DFT results

## Na2Zn2O3 (P43212), (110) surface
r2SCAN meta-GGA results
surface energy γ: 0.78 J m⁻²

## Ag2GeMgTe4 (116) (I-42m)
r2SCAN meta-GGA results
remark: perhaps lowered by a distortion
surface energy γ: 0.35 J m⁻²

## K3BP2 (C2/c), (110) surface
r²SCAN+rVV10 results
surface energy γ: 0.34 J m⁻²

## As32Cd8Ge8In15Rh (11-1) (P1)
r²SCAN+rVV10 results
surface energy γ: 0.70 J m⁻²

## Cu17Y2 (10-11) (R-3m)
r2SCAN meta-GGA results
surface energy γ: 1.54 J m⁻²

## Ni4Nb2O9 (Pbcn), (101) surface
r²SCAN+rVV10 results
surface energy γ: 1.60 J m⁻²

## O4Sn3Sr (11-20) (P-62c)
r2SCAN meta-GGA results
surface energy γ: 0.47 J m⁻²

## N2Sc2Zr (010) (Immm)
r2SCAN meta-GGA results
surface energy γ: 1.44 J m⁻²